Q: What does PBEsol give for the (110) surface of HfNF (F-43m) (12.7 Å film)?
A: The specific surface energy is 1.13 J/m2.